Computed values

| Crystal | System | Method | Hirshfeld partial charge on Ir in the reaction product [e] |
|---|---|---|---|
| gas-phase oxidative addition Ir(hfac)(CO)2 + CH3OH → IrH(CH3O)(hfac)(CO)2 | hfac: hexafluoroacetylacetonate | ωB97X-D3(BJ) | 0.30 |